Crystal & Space group & Method & Remark & Result \\
\hline
Sc6SiSe2S3 & C2/m, #12 & r2SCAN meta-GGA & - & average Bader volume per Sc atom 11.1 Å³; average Bader volume per Si atom 28.8 Å³; average Bader volume per Se atom 28.4 Å³; average Bader volume per S atom 25.6 Å³ \\
Ba2MgPd4Ga3 & P-4m2, #115 & r2SCAN meta-GGA & - & absorptive part of the interband relative permittivity at 0.5 eV 70; absorptive part of the interband relative permittivity at 0.75 eV 48; absorptive part of the interband relative permittivity at 1 eV 31; absorptive part of the interband relative permittivity at 1.25 eV 25; absorptive part of the interband relative permittivity at 1.5 eV 18; absorptive part of the interband relative permittivity at 2 eV 11 \\
KAl2O2(PO4) & C2/c, #15 & r2SCAN meta-GGA & - & energy spacing of the two uppermost valence bands 0.15 eV \\
WFe4Ru & F-43m & r2SCAN meta-GGA & - & elastic modulus c11 304 GPa; elastic modulus c12 164 GPa; elastic modulus c44 114 GPa \\
Ba2AuO4 & I4/mmm & r2SCAN meta-GGA & metallic, and in good metals electrons carry most of the heat & κe at 300 K (Wiedemann–Franz, PBEsol) 17 W/m·K; K/μ 2.24; longitudinal acoustic velocity 4.71 km/s; transverse acoustic velocity 2.49 km/s; average sound velocity 2.79 km/s; TD 327 K; minimum lattice thermal conductivity 0.84 W/m·K \\
Na2PbGeCl6 & R3, #146 & r2SCAN+rVV10 & - & Pb 6s electron count per atom (filled states) 1.9; Pb 6s-band center vs. VBM (occupied states) -6.31 eV; Pb 6p electron count per atom (filled states) 1.3; Ge 4s electron count per atom (filled states) 1.9; Ge 4s-band center vs. VBM (occupied states) -5.53 eV; Ge 4p electron count per atom (filled states) 1.5 \\
Y2ScGa2 & C2/m, #12 & r2SCAN meta-GGA & - & elastic modulus c46 -4.3 GPa \\
NaScTe4 & P4/nbm, #125 & HSE06 hybrid DFT & - & calculated min. direct gap 1.26 eV; calculated band gap in the presence of spin-orbit coupling 0.29 eV; calculated Eg^dir (with SOC) 1.21 eV \\
NaCuMnTe2 & P3m1, #156 & r2SCAN+rVV10 & - & calculated min. direct gap 1.25 eV; calculated band gap in the presence of spin-orbit coupling 0.86 eV \\
Zr2InBi2 & P4/mbm, #127 & r2SCAN+rVV10 & - & principal EFG component Vzz at the Zr site -4.31 ×10²¹ V/m²; EFG asymmetry parameter η at the Zr site 0.50; magnitude of the Zr quadrupole coupling constant 18.3 MHz; highest nuclear quadrupole resonance frequency of zirconium 5.27 MHz; principal EFG component Vzz at the In site 34.8 ×10²¹ V/m²; EFG asymmetry parameter η at the In site 0.00 \\
ScTa2B6 & P6/mmm & r2SCAN meta-GGA & - & formation enthalpy -0.88 eV/atom \\
Na3NdEr2Te6 & C2/m, #12 & r2SCAN+rVV10 shifted to the HSE06 gap & - & RI (long-wavelength limit) 2.62; clamped-ion dielectric permittivity ε(∞) 6.88; refractive index n (λ = 589 nm) 2.96; static electronic birefringence 0.177; birefringence Δn at 589 nm 0.324; direct-transition absorption onset at α = 1 × 10⁴ cm⁻¹ 2.82 eV \\
LaMnIrSi2 & I-4m2, #119 & r2SCAN meta-GGA & - & absolute local spin moment on Mn including SOC 3.30 μB \\
La2AuIn8 & P4/mmm, #123 & r2SCAN meta-GGA & - & absorptive part of the interband relative permittivity at 3 eV 9.5; absorptive part of the interband relative permittivity at 5 eV 5.6 \\
La2Pd3GeSi4 & P-4m2, #115 & r2SCAN meta-GGA & - & real permittivity ε′ at 633 nm -0.89; imaginary part of the dielectric function at 633 nm 18 \\
La8Ge5Te & I-4, #82 & r2SCAN meta-GGA & metallic, and in good metals electrons carry most of the heat & K/μ 1.87; longitudinal acoustic velocity 3.69 km/s; transverse acoustic velocity 2.06 km/s; average sound velocity 2.29 km/s; TD 220 K; minimum lattice thermal conductivity 0.45 W/m·K \\